DFT results

HSE06 hybrid DFT run on α-quartz SiO2 [P3221], B on Si's site next to P on Si's site, net spin 1 μB at charge +1 and 0 μB at charge 0, in a metastable form at charge 0 (remark: such values missed their lab check) finished: ΔE_rel at q = +1, initial geometry q = 0 = 0.99 eV, Huang-Rhys parameter for charge state +1, from the relaxed geometry of charge state 0 = 23, ħω_eff, charge state q = +1, along the +1/0 configuration coordinate = 32 meV, ΔE_rel at q = 0, initial geometry q = +1 = 1.52 eV, Huang-Rhys parameter for charge state 0, from the relaxed geometry of charge state +1 = 34, ħω_eff, charge state q = 0, along the +1/0 configuration coordinate = 38 meV